Calculated properties

DFT-r2SCAN gives Cd2Pb4Sn6Te10SeS (P1) (remark: doubtful: it includes the strain energy of another functional's geometry) an energy of mixing from CdPb2Sn3Te5Se and CdPb2Sn3Te5S in the Cm structure of 0.183 meV/atom.